First-principles data

crystal & space group & system & theory & remark & defect formation energy E^f for a mid-gap Fermi level [eV] \\
\hline
calcium ferrite-type magnesium aluminium oxide & Pnma, #62 & magnesium-on-aluminum antisite, Wyckoff position 4c at (0.06, 0.25, 0.38), growth conditions giving the defect its lowest formation energy & r2SCAN with HSE06 band edges & further charges may be stable & -0.56 \\